Calculated properties

Q: What does HSE06 hybrid DFT give for a molybdenum dopant on a tungsten site in Zr2W2C3 in R-3m, rhombohedral (1 out of 8)?
A: The substitution energy E_sub is -0.12 eV.